Computed values

Within transition-state theory on rev-vdW-DF2//r2SCAN+rVV10, the reaction Ru(dmbd)(CO)3 → RuC9H10O3(NH2)* (in which the surface's Si-N bond parts, with what it took from the surface in brackets; Ru(dmbd)(CO)3 = tricarbonyl(2,3-dimethylbutadiene)ruthenium) at a full inhibitor layer of acetylacetone (enol) (bound by Hacac + NH2* → C5H7O2* + NH3; 3.4 per nm²) on amorphous Si3N4 with 4.3 NH2 and 4.3 NH per nm² (1.16 nm² cell, gas at 10 Pa) (remark: not checked against measurements; from a constrained structure, not a true saddle; its edge-sharing tetrahedra may be unusually reactive; one patch of a glass that a learned potential made; other bonds change too; the slab has a lower form; with estimated vibrations) is found to have a log10 k_fwd (k_fwd in s⁻¹, adsorbed reactant) at 250 °C of -28.7.
Within r2SCAN+rVV10, Mg-Ta co-doped wurtzite AlN with 16.7% Mg and 8.33% Ta on the cation sites ((0001) film, equibiaxial strain -1%, one SQS realization (Al₃₆Mg₈Ta₄N₄₈), single polarization domain) (remark: this method missed its lab check) is found to have a substrate-clamped piezoelectric constant d33,f in the out-of-plane direction of 5.02 pm/V.
Within LDA on r2SCAN+rVV10 geometries, an isolated slab of 5 cation layers cleaved from bulk Fm-3m fluorite CeO₂ parallel to (111) (1 H₂O adsorbed on each surface per 51 Å² cell) (remark: not checked against measurements; sensitive to the arrangement of H) is found to have a size of the vacuum-level shift from one face to the other of 0.01 eV.
a freestanding (-101)-oriented monoclinic HfO₂ (P21/c) thin film with a thickness of 8 cation layers (under +1.5% biaxial strain, clean surfaces) was studied in one-shot HSE06 on r2SCAN+rVV10 orbitals and geometries (remark: not checked against measurements; the k-mesh can miss a band edge), where its mean electron affinity χ of the two faces, referenced to the bulk conduction band minimum equals 1.51 eV.
Within r2SCAN+rVV10, cubic rocksalt (B1) Ga₀.₇₅Sc₀.₂₅N with 2.08% boron substitution on the cation sublattice (no applied stress, one SQS realization with cell contents Ga₃₅Sc₁₂BN₄₈) (remark: the same calculation in HSE06 missed its lab check) is found to have a computed band gap Eg (counting any defect levels) of 2.08 eV.
W_Ga in GaAs (charge state +1, 2 unpaired electrons, free-carrier scattering neglected, defect concentration 1 × 10²⁰ cm⁻³) was studied in HSE06 (partly with r2SCAN force constants) + T-matrix and Boltzmann transport (remark: the same calculation in r2SCAN missed its lab check on dopants that give free carriers; the defect's scattering is probably a little low; leaves out scattering by the defect's spin or reorientation), where its κL reduction at 300 K equals 42 % and its 1/κ_defective − 1/κ_pristine at 300 K equals 16 m K/kW.
a free pair of neutral yttrium and lutetium atoms (lowest-lying state found, central collision (b = 0), energy in the centre-of-mass frame) was studied in scalar-relativistic r2SCAN (remark: not checked against measurements), where its distance of closest approach r0 at E = 1000 eV equals 0.690 angstrom and its distance of closest approach r0 at E = 3000 eV equals 0.511 angstrom.
An O atom (bonded to 2 In and 2 Zn; 3.09 Å from the defect) at interstitial H (charge -1; as H on metal; nearest metals Zn at 1.7 Å, Zn at 1.8 Å, In at 2.2 Å, Zn at 3.3 Å and Zn at 3.3 Å) in amorphous ternary oxide containing indium and zinc in a mole ratio of 1 to 1 was studied in LAK on r2SCAN geometries (remark: such values missed their lab check; a learned potential made the glass; usually not the lowest form at this charge; includes a lasting rearrangement of the glass), where its ¹⁷O quadrupole coupling constant (C_Q) equals 3.12 MHz.
Within r2SCAN, AlN [P6₃mc] (wurtzite-type, equal biaxial tensile strain parallel to (0001), out-of-plane lattice parameter optimized) is found to have an ε⊥ at biaxial strain ε∥ = 7.5% of -6.5 %, an ε⊥ at biaxial strain ε∥ = 7.8% of -7.5 % and an ε⊥ at biaxial strain ε∥ = 8% of -18.3 %.
The reaction O-H* + Ru(EtCp)2 → O-Ru(EtCp)* + EtCpH (Ru(EtCp)2 = bis(ethylcyclopentadienyl)ruthenium) at a full inhibitor layer of acetylacetone (enol) (bound by Hacac + OH* → C5H7O2* + H2O; 3.1 per nm²), less one molecule per cell, on a-Ta₂O₅ slab with 4.7 surface OH per nm² (lateral cell area 1.27 nm², under 10 Pa of gas) was studied in transition-state theory on r2SCAN+rVV10 (remark: not checked against measurements; a lower path may exist; one patch of a glass that a learned potential made; the slab has a lower form; with estimated vibrations), where its Arrhenius activation energy of the reaction from the adsorbed state at 250 °C equals 2.35 eV, its log₁₀ of the Arrhenius prefactor for the surface reaction starting from the adsorbed state, in s⁻¹, at 250 °C equals 12.0, its log10 k_fwd (k_fwd in s⁻¹, adsorbed reactant) at 250 °C equals -10.6, its log10 of the backward rate constant (s⁻¹) at 250 °C equals 1.8 and its log10 of the reaction probability per surface collision at 250 °C equals -19.2.
a random diamond-cubic Si0.917Sn0.083 alloy was studied in r2SCAN, where its lattice parameter a equals 5.534 angstrom, its mean Si-Si bond distance equals 2.369 angstrom, its ⟨d(Si-Sn)⟩ equals 2.549 angstrom and its mean Sn-Sn bond distance equals 2.718 angstrom.
Within LDA, Ce-doped tetragonal HfO₂ (P42/nmc) with 6.25% of the cation sites substituted (film constrained in plane to the (111) net of the polar phase, biaxially strained by -1%, own lowest-energy orientation, alloy modeled by one Hf₃₀Ce₂O₆₄ SQS) (remark: the same calculation in r2SCAN+rVV10 missed its lab check; the tetragonal cell is distorted, and is tetragonal only on average) is found to have an average low-frequency dielectric constant at constant strain of 19.8, an out-of-plane static permittivity at fixed strain, fourfold axis about 55° from the film normal of 14.4, a smallest principal component of the clamped static dielectric tensor of 14.0, an intermediate principal static dielectric constant at constant strain of 15.0 and a maximum principal static dielectric constant, strain-clamped of 30.3.
Within ωB97M-V//ωB97X-D3(BJ), the gas-phase dissociative ionization e⁻ + AlMe(OMe)2 → Al(OMe)2 + CH3⁺ + 2 e⁻ (remark: not checked against measurements) is found to have a thermochemical threshold Eth(0 K) of 13.46 eV.
The coherent twin interface on the (111) plane in InP [F-43m] (rotational twin, in-plane biaxial tension, ε = +2%) was studied in LDA on r2SCAN geometries, where its −eΔφ across the fault, going toward the cation face (φ = electrostatic potential) equals 0.018 eV.
Within r2SCAN on r2SCAN+rVV10 geometries, the reaction Si-N + H2O → Si-OH + H-N of one molecule with one Si-N bond in amorphous phase of Si₄O₅N₂ (one typical 1.73 Å Si–N bond, bonded neighbours: 2 O and 2 N for the target Si, 3 Si for the outgoing N, whose back-bonds lie at 131° and 131° to the bond) (remark: not checked against measurements; a learned potential made the glass) is found to have an initial-state energy (molecule next to the bond) referenced to the free gas and the bare glass of -0.48 eV.
Within optB88-vdW//r2SCAN+rVV10, the reaction PhSH → S* + C6H5* + H* (in which further bonds part too; PhSH = benzenethiol) on clean Mo(110) (1.12 nm² of surface per supercell) (remark: r2SCAN+rVV10 missed its lab check on barriers) is found to have a ΔE‡ (from the adsorbed state) of 0.41 eV and an ETS relative to the separated reactants of -2.71 eV.
Within LAK, La on Ru's site in a stack of amorphous HfO2 between Ru(0001) electrodes (d = 1.0 Å from the electrode's outermost plane, interface 1, 1 Hf + 9 Ru coordination, 10.5×10¹³ cm^-2) (remark: one site in one model; the defect moves or rebonds away from this site) is found to have a net Bader charge of the La atom of 1.49 e.
F on C's site next to a vacancy of Si in 4H-SiC [P63mc] (on the hexagonal site of C and the quasi-cubic site of Si, net spin 0 μB at charge -1 and 1 μB at charge -2, in a metastable form at charge -2) was studied in HISS (remark: such values missed their lab check), where its vertical absorption energy for exciting an electron from the defect at charge -2 to the conduction band equals 1.41 eV, its Eem for hole capture at q = -2 (vertical, if radiative) equals 2.27 eV and its vertical valence-band-to-defect transition energy, initial charge -1 equals 3.65 eV.
the Σ19 (331)[1-10] symmetric tilt grain boundary in fcc Rh was studied in r2SCAN (remark: this method missed its lab check), where its grain boundary energy equals 1.284 J m-2 and its interfacial excess volume per unit area equals 0.28 angstrom.
Within BEEF-vdW on rescaled rev-vdW-DF2 geometries, substitutional C at the Ni site 4.2 Å below the Al/Ni-terminated NiAl(110) surface (relaxed C position: off-site) (remark: the same calculation in rev-vdW-DF2 missed its lab check on pure metals) is found to have a substitution energy with C referenced to gas-phase CH₄ minus 2 H₂ and Ni to ferromagnetic bulk Ni of 4.75 eV.
a free pair of neutral nickel and copper atoms (lowest-lying state found, central collision (b = 0), energy in the centre-of-mass frame) was studied in scalar-relativistic MP2 (remark: not checked against measurements), where its distance of closest approach r0 at E = 1 eV equals 1.690 angstrom, its distance of closest approach r0 at E = 3 eV equals 1.596 angstrom, its distance of closest approach r0 at E = 10 eV equals 1.411 angstrom and its distance of closest approach r0 at E = 100 eV equals 0.964 angstrom.
CH₂NH on the Co/Si-terminated (110) surface of CoSi₂ was studied in detailed balance with unit sticking on rev-vdW-DF2 (remark: this method missed its lab check on binding energies), where its log10(k_des/s⁻¹) at 200 °C equals -2.6, its log10(k_des/s⁻¹) at 300 °C equals 0.9 and its log10(k_des/s⁻¹) at 400 °C equals 3.3.
Within RPBE//r2SCAN+rVV10, the reaction Ga* + 3 F* + 2 HBr(g) → Ga vacancy + GaFBr2(g) + 2 HF(g) at a top Ga atom (originally bonded to 3 F and 2 O) on fluorinated β-Ga2O3(010), with 11.6 F per nm² (1.37 nm² cell) (remark: r2SCAN+rVV10 missed its lab check on which materials etch; the surface is metastable, as it has a lower form) is found to have a total reaction energy per atom removed of 1.16 eV.
Within transition-state theory on r2SCAN+rVV10 (no better than guessing on published processes), the initial uptake of bis(ethylbenzene)molybdenum after the inhibitor trimethoxy(propyl)silane (100 Pa; a layer with a one-molecule gap in each cell wherever it stays) on bare W(110) versus amorphous Si3N4 with 4.3 NH2 and 4.3 NH per nm² (precursor at 10 Pa) (remark: this method missed its lab check on sticking probabilities; first steps on ideal surfaces, not a film's selectivity; one patch of a glass that a learned potential made; the slab has a lower form; this approach missed its lab check on selectivity) is found to have a base-10 logarithm of the uptake rate on W(110) relative to Si₃N₄ at 150 °C of 18.2.
An O atom (in C3H7O; bonded to C, and to 3 Ru of the surface) of reacted acetone (turned into C3H7O (with H from the slab, on Ru)) on Ru(0001) fully covered with fcc-site H (adsorbed at a surface density of 0.99 × 10¹⁴ per cm²) was studied in r2SCAN ΔSCF on r2SCAN+rVV10 geometries (remark: not checked against measurements; other products may be lower), where its core-level O 1s binding-energy shift (relative to O bonded to C in gaseous acetone, after adding the adsorbate-free surface's work function) equals -1.62 eV, its initial-state part of the O 1s shift (relative to O bonded to C in gaseous acetone, after adding the adsorbate-free surface's work function) equals 2.45 eV and its final-state (screening) part of the O 1s shift (relative to O bonded to C in gaseous acetone, after adding the adsorbate-free surface's work function) equals -4.07 eV.
Within r2SCAN+rVV10//rev-vdW-DF2, decomposition of adsorbed CH₃C to adsorbed CH₃ and adsorbed atomic carbon on Si-terminated NbSi₂(10-12) (remark: not checked against measurements) is found to have an energy change of the surface reaction, each species adsorbed on its own of 0.33 eV.
the first intermediate in the aqueous cleavage of the Si-Ge bond of Si(OSiH3)2(GeH3)-GeH3 (a cluster model of SiGe under its native oxide) by HF2⁻ (3 further explicit waters, etchant at 1 mol/L, associative path; at this point: adduct) was studied in B3LYP-D4/C-PCM, where its Si–Ge_LG distance (LG: leaving group) equals 2.406 angstrom, its new Si–F bond length equals 1.841 angstrom and its angle between the newly formed bond and the leaving-group bond equals 89 °.
Within ωB97M-V without VV10//ωB97X-D3(BJ), gaseous V(NMe2)2 (name: bis(dimethylamido)vanadium) (remark: not checked against measurements) is found to have a static electronic polarizability (αxx + αyy + αzz)/3 of 17.1 Å^3.
Within PBE0-D3(BJ), the gas-phase reaction NiCl2(AsH3) → NiCl2 + AsH3 (remark: this method missed its lab check) is found to have a bond dissociation enthalpy at 298 K of 66.1 kJ/mol and a ΔS_rxn at 298 K and 1 bar of 106 J/(mol K).
Within r2SCAN+rVV10, a single Ge adatom on monolayer MoS2 (remark: this method missed its lab check on barriers; functionals disagree on its spin) is found to have an adatom migration barrier for hopping in the most favourable direction of 0.249 eV.
Within HSE06 (relaxed in HSE06), N on O's site in amorphous In-Ga oxide (In:Ga = 3:1) (at an O site originally bonded to In at 2.15 Å, In at 2.16 Å, In at 2.17 Å, In at 2.21 Å) (remark: a learned potential made the glass; not checked against measurements, and a related check on crystals missed; one site in one model; includes a lasting rearrangement of the glass) is found to have an effective electron correlation energy (U) of -0.31 eV.
Within ωB97M-V//ωB97X-D3(BJ), the gas-phase dissociation GaMe2(NSi2H6)⁻ → GaMe(NSi2H6) + CH3⁻ (remark: not checked against measurements) is found to have a fragmentation energy at 0 K of 3.54 eV.